Simulation summary

tetragonal Ga$_{3}$B$_{4}$P$_{7}$ (I$\bar{4}$m2, tetragonal), germanium incorporated on the gallium sublattice (Ge$_\text{Ga}$) (site 2 of 2), x_Ge = 16.7%
functional: r²SCAN
lattice constant a: 3.441 Å
c-axis lattice parameter: 35.47 Å
doped-site bond distance d$_{avg}$, averaged over the 4 nearest neighbours: 2.305 Å
relative change in volume per atom: -0.321 %

rhombohedral Sr$_{2}$ScBiO$_{6}$ (R$\bar{3}$, rhombohedral), (11$\bar{2}$0) face, 5.8 Å thick
functional: vdW-DF
remark: doubtful: it includes the strain energy of another functional's geometry
surface energy σ: 1.07 J/m^2

plattnerite (PbO$_{2}$), magnesium incorporated on the lead sublattice (Mg$_\text{Pb}$), x_Mg = 12.5%
functional: PBEsol
total spin moment m$_{s}$ of the cell: 1.986 Bohr magnetons
maximum local spin moment: 0.256 Bohr magnetons

trigonal ordered Hf$_{0.25}$Zr$_{0.5}$Ti$_{0.25}$Se$_{2}$ (P3m1, trigonal), indium incorporated on the zirconium sublattice (In$_\text{Zr}$) (site 1 of 2), sublattice concentration 1/8
functional: PBEsol+DMFT
maximum long-time d-shell magnetic moment in the paramagnetic phase: 0.000 Bohr magnetons
max. d-shell μ$_{inst}$: 1.442 Bohr magnetons